* Li2HgCdBi2 (P21/m): r²SCAN+D4 shear modulus 14 GPa, Young's modulus 35 GPa
* Bi2Pb2Pd5CoSe4 (P1, triclinic): DFT (r2SCAN) shear modulus 17 GPa, Young's modulus 47 GPa
* MnNa4O4 (Fmm2, orthorhombic): r²SCAN+U shear modulus 17 GPa, Young's modulus 46 GPa
* Cs10Rb2TiPb5Sn3S4 (P-1): r²SCAN+rVV10 shear modulus 4 GPa, Young's modulus 11 GPa
* Th3PtH4O4 (P4/mmm, tetragonal): DFT (r2SCAN) shear modulus 72 GPa, Young's modulus 188 GPa
* AlGaMn6Nb2Hf2 (P3m1, trigonal): DFT (r2SCAN) shear modulus 92 GPa, Young's modulus 209 GPa
* Sn12Fe4YCa3 (Pm-3n, cubic): DFT (r2SCAN) shear modulus 27 GPa, Young's modulus 70 GPa
* MnSeO3 (Pnma, orthorhombic): r²SCAN+U shear modulus 43 GPa, Young's modulus 111 GPa